Calculated properties

Bi1 Hg1 Mg1 (F-43m); r2SCAN+D3(BJ); density of electronic states g(E) within roughly 0.2 eV on either side of the Fermi level 0.555 states/eV per atom
MnBi2Te4, sheet; WC; magnetic moment per atom 0.71 μ_B/atom
Co1 Ni1 Si4 (R-3m), uniaxially strained by +3% along [0001], zero transverse strain; DFT-PBEsol; mean NN distance 2.317 Å; smallest first-neighbour distance of nickel 2.339 Å; maximum distance from Ni to its first-shell neighbors 2.394 Å
γ′-Fe4C; DFT-PBE; V/N 10.7 Å³ per atom
CsCl-type LiHg, under uniaxial strain of +0.75% in the [110] direction; DFT-PBE; density of electronic states g(E) within roughly 0.2 eV on either side of the Fermi level 0.298 states/eV per atom; mean Fermi velocity ⟨vF⟩ 12.05 10⁵ m/s; total energy per atom referenced to zero strain 0.166 meV per atom; uniaxial normal stress (compression negative) 0.361 GPa
Ac4 Cu1 Ge2 Hg1 (R-3m); PET-OMat-S (machine-learned potential); V/N 29.9 Å³ per atom
Co2 Mn2 N1 (Cmmm), strained +4.5% in shear between [010] and [100]; DFT-PBEsol; calculated E_gap 0.00 eV
vanadium diselenide, freestanding sheet; DFT-PBE; E_vac − EF 5.00 eV
hexagonal La2O2S (P-3m1), +1.5% biaxial strain in the (0001) plane; RPBE; calculated direct gap Eg,dir 3.455 eV
ordered CdS0.5Se0.5 (P4/mmm); SevenNet-l3i5 (machine-learned potential); C44 27.99 GPa
Ni3 Sb1 Si5 (P3m1); SevenNet-0 (machine-learned potential); formation enthalpy -0.33 eV per atom
Bi8Se3P (P3m1); DFT (LDA); V/N 29.0 Å³ per atom